Computed values

HSEsol gives tetragonal V$_{2}$NbCo$_{3}$ (space group P4/mmm) (remark: doubtful: it relaxed to a cell whose proportions differ from the given one's by over 8%) a total magnetic moment per atom of 0.99 μB per atom.
r²SCAN-L gives rhombohedral Ti$_{4}$CrC$_{2}$N$_{3}$ (space group R3m) a total magnetic moment per atom of 0.21 μB per atom.